Computed values

the bimolecular gas-phase abstraction step OH + Si(OCH3)4 → H2O + Si(OCH2)(OCH3)3 was studied in PW6B95-D3(BJ)//ωB97X-D3(BJ), where its reaction enthalpy ΔH_r (298 K) equals -86.1 kJ mol⁻¹.

Within HSE06 on r2SCAN geometries, a Ga atom (bonded to 4 O; 2.50 Å from the defect) at interstitial H (charge -1; as a hydroxyl; nearest metals Ga at 2.4 Å, Ga at 2.5 Å, Ga at 2.7 Å, Ga at 2.8 Å and In at 3.2 Å) in amorphous In-Ga-O with In:Ga = 1:2 (remark: such values missed their lab check; a learned potential made the glass; it may ionize in a larger cell; metals trap two of the electrons, and in HSE06 such forms are almost never as stable as charge +1) is found to have a gallium-71 quadrupolar coupling C_Q of -15.5 MHz.

Within HSE06, a Mg-on-Hf substitution (Mg_Hf) in ferroelectric orthorhombic HfO2 (charge -1, spin 1/2, about C1 symmetry, nucleus: O with 3 Hf at 2.05 to 2.14 Å, 2.83 Å from the atom with the most spin) (remark: this charge is never the stable one; the electron may be partly the host's own) is found to have an isotropic ¹⁷O HFCC of -3.46 MHz, a ¹⁷O dipolar hyperfine coupling T (A∥ = a_iso + 2T) of -3.14 MHz, a ¹⁷O nuclear quadrupole coupling e²Qq/h of -1.08 MHz, an asymmetry parameter η of 0.76, a N↑ − N↓ in the atom's Voronoi cell of 0.015 electrons and a s contribution to the site's PAW-sphere spin magnetisation of 0.001 electrons.

The reaction HBr(g) → Br(surface) + 1/2 H2(g) on Nb(110) slab, initially bare, with Br surface coverage of 6.5 atoms per square nanometre (0.92 nm² surface cell) was studied in RPBE//r2SCAN+rVV10 (remark: r2SCAN+rVV10 missed its lab check), where its mean differential reaction energy over the range from zero to this coverage equals -2.08 eV.

An O atom (bonded to 4 Zn; 2.71 Å from the defect) at an O vacancy with one H 2.8 Å away (charge -1; as H on metal; the missing O was bonded to 1 Ga and 2 Zn; the metals nearest to the vacant site are Zn at 1.5 Å, Ga at 1.6 Å, Zn at 1.9 Å, Zn at 3.2 Å and Zn at 3.5 Å) in amorphous Ga-Zn oxide (Ga:Zn = 1:5) was studied in r2SCAN (remark: such values missed their lab check; a learned potential made the glass; metals trap two of the electrons, and in HSE06 such forms are almost never as stable as charge +1), where its ¹⁷O quadrupolar coupling constant C_Q equals 3.22 MHz and its electric field gradient asymmetry parameter equals 0.40.

Within HSE06 on r2SCAN geometries, an O atom (bonded to 1 In, 2 Ga and 1 Zn; 2.96 Å from the defect) at an O vacancy (charge 0; the missing O was bonded to 1 In and 2 Ga; nearest metals Ga at 1.7 Å, Ga at 1.8 Å, In at 2.6 Å, In at 3.2 Å and Zn at 3.5 Å) in a-InGaZnO (In:Ga:Zn = 2:3:1) (remark: such values missed their lab check; a learned potential made the glass) is found to have a ¹⁷O quadrupolar coupling constant C_Q of 3.20 MHz.

Within r2SCAN with HSE06 band edges, a Bi-on-W substitution (Bi_W) in WO3 in #14 (remark: a further charge may be stable; this method missed its lab check) is found to have a highest stable charge state of 3 e and a q_min (lowest stable charge state) of -3 e.

A defect pair of a S-on-P substitution and a S-on-P substitution (S_P–S_P) in GaP (charge +1, spin 1/2, about C2v symmetry, nucleus: P with 4 Ga at 2.32 to 2.36 Å, 6.0 Å from the atom with the most spin, mean of 2 alike) was studied in HSE06 (remark: this charge is never the stable one; the isotropic part lacks core polarization), where its ³¹P Fermi contact hyperfine constant equals 59.0 MHz and its ³¹P anisotropic hyperfine coupling constant b (A∥ = a + 2b) equals 2.99 MHz.

Within harmonic transition-state theory on optB88-vdW//rev-vdW-DF2, the fragmentation CH2CH(a) → CH2(a) + CH(a) on (210)-oriented HfSi with silicon termination (axis convention b < c < a) (remark: the same calculation in rev-vdW-DF2 missed its lab check on barriers) is found to have a log10 of the forward rate constant in s⁻¹ at 200 °C of -3.3, a log10 of the forward rate constant in s⁻¹ at 300 °C of -0.4, a log10 of the forward rate constant in s⁻¹ at 400 °C of 1.7 and a base-10 logarithm of the per-site reverse rate constant in s⁻¹ at 300 °C and unit coverages of -1.4.

The Cu-N pair (Cu on Rh's site and interstitial N) in Rh in Fm-3m (108-site supercell, 2.03 Å apart, sharing 4 host neighbours, N beside 5 Rh) was studied in r2SCAN, where its relaxation volume difference ΔΩ_rel (pair minus sum of isolated defects) equals -0.4 Å^3, its largest displacement among the host lattice atoms equals 0.09 Å, its q_Bader(Cu) equals 0.36 e, its d_min(Cu-Rh) equals 2.63 Å, its displacement of Cu from the ideal lattice site equals 0.10 Å and its q_Bader(N) equals -0.91 e.

An O atom (bonded to 3 In; 3.28 Å from the defect) at interstitial H (charge +1; as a hydroxyl; nearest metals In at 2.6 Å, In at 2.7 Å, In at 2.7 Å, In at 2.9 Å and In at 2.9 Å) in amorphous In2O3 was studied in HSE06 on r2SCAN geometries (remark: such values missed their lab check; a learned potential made the glass), where its ¹⁷O quadrupolar coupling constant C_Q equals 2.39 MHz.

Within r2SCAN, an interstitial H2 in amorphous InGaZnO_x (In:Ga:Zn = 5:1:3) (mean across sites adjacent to voids) (remark: a learned potential made the glass; not checked against measurements) is found to have a lowest single-jump migration energy E_m of H2 (charge 0) of 1.09 eV.